## wurtzite MgO with 2 Be for Mg in 16 formula units, single SQS, relaxed to zero stress
DFT (PBEsol) results
remark: not checked against measurements; the wurtzite cell's phonons weren't tested
energy relative to the rock-salt phase: 67.6 meV per formula unit

## wurtzite MgO with 5 Be for Mg in 16 formula units, single SQS, relaxed to zero stress
DFT-LDA results
remark: not checked against measurements; the wurtzite cell's phonons weren't tested
energy relative to the rock-salt phase: 20.6 meV per formula unit

## wurtzite BeO, stress-free
DFT-LDA results
remark: not checked against measurements; the rock-salt cell is probably only metastable; the wurtzite cell's phonons weren't tested
energy relative to the rock-salt phase: -869.1 meV per formula unit